First-principles data

DFT (r2SCAN) predicts that copper at the silicon position in Ba2Ga3Si (space group Fmmm) (1 of 4 replaced) has a near-Fermi-level density of states (DOS, window half-width ≈ 0.4 eV) of 0.500 states/eV per atom.
DFT (r2SCAN) gives LaLu5N6 (space group C2/m) a formation energy per atom of -1.92 eV per atom.
hybrid DFT (HSE06) predicts that UMnO4 (space group Imma) (remark: doubtful) has a calculated widest gap in the density of states around E_F of 1.080 eV.
DFT-PBEsol predicts that Ba3Zn4Ge2 (space group C2/m) has a Debye temperature (elastic) of 216.6 K.
hybrid DFT (HSE06) predicts that Sc2GeSe (space group R-3m) has a near-Fermi-level density of states (DOS, window half-width ≈ 0.4 eV) of 0.143 states/eV per atom.
HISS gives Ge2As2Te5 (space group P-3m1) a calculated widest gap in the density of states around E_F of 0.579 eV and a calculated gap between the highest occupied and lowest unoccupied levels of 0.579 eV.
CAM-B3LYP gives ordered Cd0.5Zn0.5Te (space group P1) a calculated widest gap in the density of states around E_F of 4.175 eV and a calculated gap between the highest occupied and lowest unoccupied levels of 4.175 eV.
DFT (r2SCAN) gives Ta3Nb5N6 (space group Amm2) a longitudinal sound speed in the polycrystalline material of 6.761 km s⁻¹, a transverse sound velocity v_t of the polycrystalline aggregate of 3.629 km s⁻¹ and a Debye temperature (elastic) of 529.3 K.
vdW-DF-cx predicts that rhombohedral V2O3 has a near-Fermi-level density of states (DOS, window half-width ≈ 0.2 eV) of 0.725 states/eV per atom, a spin polarisation in the vicinity of the Fermi level of 53.82 % and a largest on-site spin moment of 1.187 μB. Measurements on it find an ordered moment of 1.2 μB (for V).
hybrid DFT (HSE06) predicts that the (110) surface of GeSi2 (space group I41/amd) (5.5 Å film, hydrogen-capped) (remark: doubtful: the cells may differ in a second way, such as a distortion that only some of them made, so their differences needn't come from the stated change) has an electron affinity of 3.09 eV.
DFT (r2SCAN) predicts that chlorine at the selenium position (next to 1 Cd, 2 In and 1 Li) in LiCdInSe3 (space group Cm) (1 of 18 replaced) (remark: doubtful) has a ΔE_sub of 0.54 eV.
optB88-vdW predicts that ordered ZnSe0.75Te0.25 (space group Amm2) has a calculated widest gap in the density of states around E_F of 0.719 eV and a calculated gap between the highest occupied and lowest unoccupied levels of 0.719 eV.
TM predicts that LuFeNO (110) (space group P4/mmm) (film thickness 4.6 Å) has a near-Fermi-level density of states (DOS, window half-width ≈ 0.2 eV) of 0.374 states/eV per atom, a spin polarisation in the vicinity of the Fermi level of -75.15 % and a largest on-site spin moment of 3.431 μB.
rMS-RPBEl predicts that ScNi5 (space group P6/mmm) has a near-Fermi-level density of states (DOS, window half-width ≈ 0.4 eV) of 0.937 states/eV per atom, a spin polarisation in the vicinity of the Fermi level of -38.09 % and a largest on-site spin moment of 0.453 μB.
hybrid DFT (HSE06) gives a (110) film of PtAg3Zn4 (about 8 Å thick, with Cu for the outermost Ag) a near-Fermi-level density of states (DOS, window half-width ≈ 0.2 eV) of 0.255 states/eV per atom.
QSGW gives B4AsP3 (space group P-43m) a median of the optical transition energies of 6.943 eV.